BeCu2GeS4 [#121] was studied in HSE, where its formation enthalpy equals -0.6 eV atom⁻¹.

NbCoSi [#216] was studied in GGA-PBEsol, where its compression modulus equals 210 GPa.